Computed values

With DFT (PBE), we obtain for the (10-10) surface of TiPdGe in P-62m (3.8 Å film) a WF of 4.54 eV. With rev-vdW-DF2, we obtain for a two-dimensional (2D) nanosheet of Cl$_6$GeMn in #146 (1L) an ionization energy of 6.42 eV.